* ZnPtSr2 in P21/m, (100) slab, d_slab = 5.8 Å: r2SCAN E_vac − EF 2.99 eV